Simulation summary

[r²SCAN] B32F3Mg8Sc24 (space group P3m1): bulk elastic modulus = 111 GPa
[r²SCAN+D4] AsS2SbSe (space group P21): bulk elastic modulus = 18 GPa
[r²SCAN] Er2Ni2Sc (space group R-3): bulk elastic modulus = 74 GPa
[r²SCAN+rVV10] Sr2CdF6 (space group I4/mmm): bulk elastic modulus = 89 GPa
[r²SCAN] Cs2F5Lu (space group Cmcm): bulk elastic modulus = 30 GPa
[r²SCAN] AlB2InO6 (space group R-3): bulk elastic modulus = 199 GPa
[r²SCAN] O15Sb4Zn5 (space group P3c1): bulk elastic modulus = 191 GPa
[r²SCAN] GaGeNi2Si2 (space group R3m): bulk elastic modulus = 137 GPa
[r²SCAN] BeSe3Zn2 (space group Cmc21): bulk elastic modulus = 69 GPa
[r²SCAN] Au6Cu5Pd (space group P4/mmm): bulk elastic modulus = 158 GPa
[r²SCAN] AgTaF6 (space group P42/mcm): bulk elastic modulus = 41 GPa
[r²SCAN] Ge5La3 (space group Cmcm): bulk elastic modulus = 73 GPa
[r²SCAN] Bi2KNb2Ni8 (space group I4/mmm): bulk elastic modulus = 76 GPa
[r²SCAN+rVV10] As4BeHgSi2 (space group I-4): bulk elastic modulus = 78 GPa
[r²SCAN] Co3FeSi4 (space group R3): bulk elastic modulus = 222 GPa
[r²SCAN+rVV10] Br9In4K5 (space group I4/mmm): bulk elastic modulus = 19 GPa